First-principles data

## diamond-cubic Ge, vanadium on a lattice site, charge -1, 2 unpaired electrons, no free-carrier scattering, 1e20 defects/cm³
PBEsol (partly with r2SCAN force constants) + T-matrix and Boltzmann transport results
remark: the same calculation in r2SCAN missed its lab check on dopants that give free carriers; leaves out scattering by the defect's spin or reorientation; from a small supercell, whose images affect the defect strongly; the host's gap nearly or wholly closes in this functional
phonon thermal conductivity at 300 K with the defect's mass mismatch but unchanged force constants: 48.7 W/m-K
lattice thermal conductivity at 300 K with defect scattering from force-constant changes only: 29.9 W/m-K

## Si (space group No. 227), rhodium replacing silicon at the Shockley partial of 30° character, Burgers vector 1/6⟨112⟩, line along ⟨110⟩, glide plane (111), core structure: glide set, with its core atoms paired along the line, one defect per 15.4 Å of line
DFT (r2SCAN) results
remark: this method missed its lab check
dislocation binding energy for a Fermi level 0.14 eV above the valence band maximum, positive if attractive: 0.28 eV
dislocation binding energy for a Fermi level 0.73 eV above the valence band maximum, positive if attractive: 1.04 eV

## (bis(trimethylsilyl)amido)diethylindium adsorbed on α-cristobalite SiO2(101) with 4.9 single silanols per nm², coverage 0.61 per nm², intact
ωB97M-V//r2SCAN+rVV10 results
remark: the same calculation in r2SCAN+rVV10 missed its lab check
electronic adsorption energy ΔE_ads, exothermic negative: -1.22 eV

## near-interface Ga dangling bond with three N back-bonds at SiO₂/GaN(11̄00), 0.6 Å into the GaN from interface 1
hybrid DFT (HSE06) results
remark: one site in one model; shallow levels aren't counted
stable charge state q at E_F = E_V (GaN): 1 e
stable charge state for the Fermi level at the GaN conduction band minimum: 0.00 e

## alpha-Al2O3 (space group R-3c), C on Al's site next to a vacancy of Al, charge +2, spin 2, about C1 symmetry, nucleus: C with 3 O at 1.28 to 1.29 Å, part of the defect, 6.49 Å from the atom with the most spin
r2SCAN on HSE06 geometries results
remark: the ground state is unsure
atomic spin population (Voronoi partitioning): -0.001 electrons

## amorphous In-Ga-Zn-O (In:Ga:Zn = 1:1:2), In atom (neighbours O at 2.05, 2.11, 2.15 and 2.17 Å; nearest metal Ga at 3.38 Å; 2.2 Å from the defect) at an O vacancy (charge +1; the missing O was bonded to 2 In and 1 Ga; nearest metals Ga at 1.8 Å, In at 2.2 Å, In at 2.2 Å, Ga at 3.3 Å and Ga at 3.5 Å)
DFT (r2SCAN) results
remark: not checked against measurements; a learned potential made the glass; it may ionize in a larger cell; this method's Ga and In couplings were 30 to 70% too small in two measured radicals; the isotropic part lacks core polarization; this form is never the stable one in HSE06
isotropic hyperfine constant A_iso of ¹¹⁵In: 461 MHz
principal value of A(¹¹⁵In) with the smallest magnitude: 455 MHz
principal value of A(¹¹⁵In) with the second-largest magnitude: 457 MHz
¹¹⁵In hyperfine coupling tensor principal component (largest in magnitude): 472 MHz

## zinc-blende InAs (space group No. 216), boron on the indium site, neutral, 1e20 defects/cm³
HSE06 (partly with r2SCAN force constants) + T-matrix and Boltzmann transport results
remark: the same calculation in r2SCAN missed its lab check
average inverse phonon lifetime due to defects at 0.5 THz: 0.11 ns⁻¹
average inverse phonon lifetime due to defects at 1 THz: 2.7 ns⁻¹
average inverse phonon lifetime due to defects at 1.5 THz: 27 ns⁻¹
average inverse phonon lifetime due to defects at 2 THz: 65 ns⁻¹

## an O vacancy near the interface of amorphous HfO2 on amorphous In2O3, 6.5 Å into the amorphous In2O3 from interface 2, at a site bonded to 4 In
hybrid DFT (HSE06) results
remark: one site in one model; a metastable level; the glass itself may hold the carrier; not converged with the cell's size; this method missed its lab check
(+1/0) charge transition level above the VBM of amorphous In₂O₃: 2.01 eV
depth of the (+1/0) defect level below the conduction band edge of amorphous In₂O₃: 0.03 eV
(+1/0) charge transition level above the VBM of amorphous HfO₂: 2.11 eV
depth of the (+1/0) defect level below the conduction band edge of amorphous HfO₂: 3.45 eV

## SiBr(CH₃)₂/Mo(110) adsorption system
optB88-vdW//rev-vdW-DF2 results
remark: the same calculation in rev-vdW-DF2 missed its lab check; some starts fell apart, so it may be short-lived
formation energy w.r.t. CH₄(g) + SiH₄(g) + HBr(g) + H₂(g): -0.22 eV

## dissociative electron attachment to gas-phase AlFCl₂ yielding AlCl₂⁻ + F
B2GP-PLYP-D3(BJ)//ωB97X-D3(BJ) results
remark: not checked against measurements
0 K thermochemical threshold energy: 4.30 eV

## hexagonal BN, vacancy on the nitrogen sublattice, at the measured lattice, charge 0, spin 1/2, about Cs symmetry, nucleus: B with 2 N at 1.46 to 1.48 Å, 2.42 Å from the atom with the most spin, mean of 2 alike
r2SCAN on HSE06 geometries results
remark: in a test radical the isotropic part was over 25% off the all-electron value
a_iso(¹¹B): 57.6 MHz
b(¹¹B) (A∥ = a + 2b): 12.4 MHz

## initially clean anatase TiO₂(101) after substitution of 3.4 O atoms per nm², each by 2 Br, 1.16 nm² cell
RPBE//r2SCAN+rVV10 results
change in vacuum level on surface modification, aligned to the potential in the slab interior: 1.04 eV

## m-HfO₂ (space group P21/c) with uncompensated oxygen vacancies at 1.56% of oxygen sites, clamped to the polar phase's (111) plane at -2% biaxial strain, in its own lowest orientation, Hf32O63 cell
r2SCAN+rVV10 results
remark: the monoclinic phase is strongly distorted
effective coordination number (ECN) of Hf: 6.3
mean bond length around Hf: 2.108 Å
effective coordination number (ECN) of O: 3.3
mean bond length around O: 2.112 Å

## Ag_Ta in a-Cu₅₀Ta₅₀, mean over sites
RPBE on r2SCAN geometries results
remark: the same calculation in r2SCAN missed its lab check; a learned potential made the glass; only 2 sites gave a value; sites were chosen for an easy hop of the host's atom
vacancy-assisted diffusion activation energy measured from the Ta self-diffusion value (difference of migration barriers, less the binding to the vacancy): -0.33 eV

## Ru(dmbd) adsorbed on Ru/Si-terminated CsCl-type RuSi(110), dmbd: 2,3-dimethylbutadiene
RPBE//rev-vdW-DF2 results
remark: the same calculation in rev-vdW-DF2 missed its lab check
ΔE_f (vs. Ru(s), CH₄(g), H₂(g)): 6.71 eV

## zinc interstitial in hydrogenated SiCN glass, 21 at.% hydrogen, charge 0, mean over cells
HSE06 on r2SCAN geometries results
remark: not checked against measurements; the glass is a bond-switching model; the guest binds to a flaw of the glass in some cells; may be too low, as a lower state was found; an electronic state is unsure; a lower path may be missing
diffusion barrier for 10 Å of travel starting at the global-minimum site: 3.25 eV

## SiC (space group No. 216), cleavage along the (111) plane, cut between atomic planes 1.89 Å apart, with Si outermost on one side and C on the other
DFT (r2SCAN) results
rigid-body separation energy E_sep at a crack opening of 0.15 Å: 0.300 J/m^2
rigid-body separation energy E_sep at a crack opening of 0.3 Å: 0.976 J/m^2
rigid-body separation energy E_sep at a crack opening of 0.45 Å: 1.806 J/m^2
rigid-body separation energy E_sep at a crack opening of 0.51 Å: 2.152 J/m^2
rigid-body separation energy E_sep at a crack opening of 0.6 Å: 2.670 J/m^2
rigid-body separation energy E_sep at a crack opening of 0.8 Å: 3.773 J/m^2

## amorphous In-Ga-Zn-O (In:Ga:Zn = 2:2:1), O atom (bonded to 2 Ga and 2 Zn at 1.89 to 2.17 Å), defect-free, quenched sample 6
DFT (r2SCAN) results
remark: such values missed their lab check; a learned potential made the glass
oxygen-17 quadrupolar coupling C_Q: 4.23 MHz
quadrupolar asymmetry parameter η_Q: 0.89

## free-standing 2H-WS₂ monolayer containing Zr_W beside V_S
r2SCAN+rVV10 results
remark: not checked against measurements
association energy (positive if bound) for neutral defects: 0.21 eV

## MoHCl₄ + H⁺ + 2e⁻ channel in the electron ionization of gas-phase MoH₂Cl₄
ωB97M-V//ωB97X-D3(BJ) results
remark: not checked against measurements; the neutral has a lower form
0 K thermochemical threshold energy: 14.87 eV

## amorphous In-Ga-Zn-O (In:Ga:Zn = 3:1:2), O atom (bonded to 1 In, 1 Ga and 2 Zn at 1.91 to 2.12 Å), defect-free, quenched sample 3
DFT (r2SCAN) results
remark: such values missed their lab check; a learned potential made the glass
oxygen-17 quadrupolar coupling C_Q: 2.65 MHz
quadrupolar asymmetry parameter η_Q: 0.53

## the reaction CH3CH2CHC* → CH3CHCHC* + H* on Ru(10-11)
optB88-vdW//rev-vdW-DF2 results
remark: not checked against measurements
reaction energy E_rxn, non-interacting separate adsorbates: -0.41 eV

## ion-pair production in the gas phase (e + SeO₂Br₂ → SeOBr₂⁺ + O⁻ + e)
CCSD(T)//ωB97X-D3(BJ) results
remark: not checked against measurements
0 K thermochemical threshold energy: 11.40 eV

## regular Si-Si bond with added 2 F near the interface of SiO2 on Si(001), 0.2 Å into the amorphous SiO2 from interface 2
DFT (r2SCAN) results
remark: one site in one model; not checked against measurements
binding energy (positive if bound) relative to 2 separate atoms of interstitial F 7.0 Å into the Si (Fermi level at the VBM of Si): 3.12 eV
binding energy (positive if bound) relative to 2 separate atoms of interstitial F 7.0 Å into the Si (Fermi level at mid-gap of Si): 3.88 eV
binding energy (positive if bound) relative to 2 separate atoms of interstitial F 7.0 Å into the Si (Fermi level at the CBM of Si): 3.98 eV

## wet-etch step in which aqueous OH⁻ breaks the Si-O bond of SiH₃-OSiH₃ (a cluster representing HSQ), 3 further explicit waters, etchant at 1 mol/L, associative path
DLPNO-CCSD(T)/CBS//B3LYP-D4 plus ωB97M-V/SMD solvation results
remark: this method missed its lab check
reactant-complex free energy at 25 °C, referenced to the free reactants: 39.1 kJ mol⁻¹
Gibbs free energy of the intermediate (adduct) relative to the separated reactants at 25 °C: 7.5 kJ mol⁻¹
Gibbs free energy change ΔG on going from the separated reactants to the second TS (Si–O scission) at 25 °C: 25.4 kJ mol⁻¹
Gibbs free energy of the product complex relative to the separated reactants at 25 °C: -5.7 kJ mol⁻¹

## one Ga atom on free-standing monolayer 1T-PtS2 with one S vacancy in the upper face, where it lands from above, in a periodic sheet of 47 atoms
HSE06+rVV10 on r2SCAN+rVV10 geometries results
HOMO energy relative to the vacuum level on the atom's side: -6.06 eV
lowest unoccupied level relative to vacuum on the atom side: -4.90 eV

## amorphous In-Ga-Zn oxide (In:Ga:Zn = 2:3:1), Zn atom (bonded to 4 O; 3.48 Å from the defect) at an O vacancy (charge 0; the missing O was bonded to 1 In and 2 Ga; nearest metals In at 1.4 Å, Ga at 2.0 Å, Ga at 2.5 Å, Zn at 3.5 Å and Ga at 3.5 Å)
LAK on r2SCAN geometries results
remark: such values missed their lab check; a learned potential made the glass
⁶⁷Zn C_Q: 28.5 MHz

## reaction of HF with Si(OH)₃(OSiH₃) in water to give SiH₃(OH) and SiF(OH)₃, undissociated molecules at 1 mol/L in pure water, no explicit solvent
DLPNO-CCSD(T)/CBS//B3LYP-D4 plus ωB97M-V/SMD solvation results
remark: checked against only a few measurements; the continuum hydrates HF too weakly
change in Gibbs energy on reaction at 25 °C: -28.0 kJ mol⁻¹

## β-Ga₂O₃, gold on the gallium site, charge 0, on the Ga site with 6 O at 1.94 to 2.07 Å, atom: O with 2 Ga at 1.86 to 1.98 Å and 1 Au at 2.02 Å, 2.0 Å from the defect
HSE06 ΔSCF on r2SCAN geometries results
remark: such values missed their lab check
O 1s BE shift referenced to the same crystallographic site in the pristine host: 0.30 eV
O 1s binding energy minus its site-averaged value in the defect-free lattice: 0.07 eV

## Si substituting for Al at the (211) twin boundary in θ-CuAl2, 1.36 solute atoms per nm²
r2SCAN + Landauer transport results
remark: this method missed its lab check on pure metals' clean boundaries; may include another fault beside the boundary; may not be converged
ΔRA relative to the clean boundary: 0.028 fΩ m²
areal resistance: 0.942 fΩ m²
mean reflection coefficient for electrons: 47.3 %
specific Landauer conductance (per unit area): 0.5017 ×10¹⁵ S/m²

## e + AlHF₂ → H + AlF₂+ + 2e (dissociative ionization, gas phase)
r2SCAN-D4//ωB97X-D3(BJ) results
remark: not checked against measurements
0 K thermochemical threshold energy: 12.26 eV

## a Si dangling bond (backed by three C) near the interface of Al2O3 on 4H-SiC(0001), 0.9 Å into the 4H-SiC from interface 1, the Si face, (0001), of 4H-SiC against Al2O3
hybrid DFT (HSE06) results
remark: one site in one model
net spin moment, q = -1: 0.00 μB
closest-neighbor bond length of the Si atom, to C, charge state -1: 1.981 Å
IAO partial charge on Si (charge state -1): 0.39 e